{"compound": "Sc7Au2S2", "space_group": "Imm2", "method": "r²SCAN", "local magnetic moment on Au [Bohr magnetons]": 0.03}
{"compound": "NiAgK2Br6", "space_group": "I4/m", "method": "r2SCAN+U+rVV10", "local magnetic moment on Ag [Bohr magnetons]": -0.22, "local magnetic moment on Ni [Bohr magnetons]": 1.51}
{"compound": "PtCo3Mn4", "space_group": "Pmmm", "method": "r²SCAN", "local magnetic moment on Pt [Bohr magnetons]": 0.37}
{"compound": "RhMgLa2O6", "space_group": "P21/c", "method": "r²SCAN", "local magnetic moment on Rh [Bohr magnetons]": 0.51}
{"compound": "FeZn7", "space_group": "Fm-3m", "method": "r²SCAN", "local magnetic moment on Fe [Bohr magnetons]": 2.73}
{"compound": "MgBiBa2O6", "space_group": "Fm-3m", "method": "r²SCAN", "local magnetic moment on O [Bohr magnetons]": 0.17}
{"compound": "UInKCl6", "space_group": "P-31c", "method": "r2SCAN+U", "local magnetic moment on U [Bohr magnetons]": 1.89}
{"compound": "Ni2CuAgN", "space_group": "P4/mmm", "method": "r²SCAN", "local magnetic moment on Ni [Bohr magnetons]": 0.12}
{"compound": "VNp2Cs2Se6", "space_group": "C2/m", "method": "r2SCAN+rVV10", "local magnetic moment on Np [Bohr magnetons]": 3.20, "local magnetic moment on V [Bohr magnetons]": 2.33}
{"compound": "AlNiMn2", "space_group": "I-4m2", "method": "r²SCAN", "local magnetic moment on Ni [Bohr magnetons]": 0.33}
{"compound": "Cu2LaTlF8", "space_group": "I422", "method": "r²SCAN", "local magnetic moment on Cu [Bohr magnetons]": 0.76, "local magnetic moment on F [Bohr magnetons]": 0.06}
{"compound": "VFeCo", "space_group": "I4mm", "method": "r²SCAN", "local magnetic moment on V [Bohr magnetons]": -1.14, "local magnetic moment on Fe [Bohr magnetons]": 2.67, "local magnetic moment on Co [Bohr magnetons]": 1.77}
{"compound": "SnCuCe3S7", "space_group": "P63", "method": "r²SCAN", "local magnetic moment on Ce [Bohr magnetons]": 0.99}
{"compound": "Rh5MnS8", "space_group": "F-43m", "method": "r²SCAN", "local magnetic moment on Mn [Bohr magnetons]": 3.87}
{"compound": "CuAg4F7", "space_group": "C2/m", "method": "r²SCAN", "local magnetic moment on Cu [Bohr magnetons]": 1.03}
{"compound": "NiFeV2", "space_group": "P4/mmm", "method": "r²SCAN", "local magnetic moment on V [Bohr magnetons]": 1.47, "local magnetic moment on Fe [Bohr magnetons]": -2.25, "local magnetic moment on Ni [Bohr magnetons]": 0.51}
{"compound": "Co6La12Sr", "space_group": "Im-3", "method": "r²SCAN", "local magnetic moment on Sr [Bohr magnetons]": 0.06}
{"compound": "Tl6PaCl12", "space_group": "R-3", "method": "r2SCAN+rVV10", "local magnetic moment on Tl [Bohr magnetons]": 0.04}
{"compound": "La5Sn2Bi", "space_group": "I4/mcm", "method": "r²SCAN", "local magnetic moment on Sn [Bohr magnetons]": -0.07, "local magnetic moment on Bi [Bohr magnetons]": -0.04}
{"compound": "RuFe4Mn", "space_group": "F-43m", "method": "r²SCAN", "local magnetic moment on Mn [Bohr magnetons]": -4.00, "local magnetic moment on Fe [Bohr magnetons]": 2.69, "local magnetic moment on Ru [Bohr magnetons]": 0.88}
{"compound": "Ce2Na4Br9", "space_group": "P-3c1", "method": "r2SCAN+U", "local magnetic moment on Ce [Bohr magnetons]": 1.33}
{"compound": "KAg2VCl6", "space_group": "R3", "method": "r2SCAN+U+rVV10", "local magnetic moment on V [Bohr magnetons]": 1.76}
{"compound": "PtNiFeV", "space_group": "I-4m2", "method": "r²SCAN", "local magnetic moment on V [Bohr magnetons]": -1.62, "local magnetic moment on Fe [Bohr magnetons]": 2.87, "local magnetic moment on Ni [Bohr magnetons]": 0.45, "local magnetic moment on Pt [Bohr magnetons]": 0.18}
{"compound": "C14H18Fe", "space_group": "P-1", "method": "r2SCAN+rVV10", "local magnetic moment on Fe [Bohr magnetons]": 1.09}
{"compound": "AgAl2O7B2", "space_group": "C2", "method": "r²SCAN", "local magnetic moment on Ag [Bohr magnetons]": 0.48}
{"compound": "EuLi2Si", "space_group": "Pmmn", "method": "r²SCAN", "local magnetic moment on Eu [Bohr magnetons]": 6.83, "local magnetic moment on Si [Bohr magnetons]": -0.10}
{"compound": "UMgNa2Te4", "space_group": "P2/m", "method": "r2SCAN+rVV10", "local magnetic moment on U [Bohr magnetons]": 2.21}
{"compound": "NpHgSrBr6", "space_group": "P312", "method": "r2SCAN+rVV10", "local magnetic moment on Hg [Bohr magnetons]": -0.05, "local magnetic moment on Np [Bohr magnetons]": 3.05, "local magnetic moment on Br [Bohr magnetons]": -0.03}
{"compound": "NpInNa2Cl8", "space_group": "P-1", "method": "r2SCAN+rVV10", "local magnetic moment on Np [Bohr magnetons]": 3.66}
{"compound": "NiFe3Si4", "space_group": "R3", "method": "r²SCAN", "local magnetic moment on Fe [Bohr magnetons]": 0.76, "local magnetic moment on Ni [Bohr magnetons]": 0.19}
{"compound": "CeScB2O6", "space_group": "R-3", "method": "r2SCAN+U", "local magnetic moment on Ce [Bohr magnetons]": 0.96}
{"compound": "PtRhNiCr", "space_group": "Pmmm", "method": "r²SCAN", "local magnetic moment on Cr [Bohr magnetons]": 2.84, "local magnetic moment on Ni [Bohr magnetons]": -0.85, "local magnetic moment on Rh [Bohr magnetons]": -0.53, "local magnetic moment on Pt [Bohr magnetons]": -0.22}